DFT results

[DFT (r2SCAN)] NaAlSi3O8 (P-1), at 300 K: median free path ℓ of the phonons that carry heat = 1.9 nm, median phonon group velocity (heat-carrying modes) = 2.2 km s⁻¹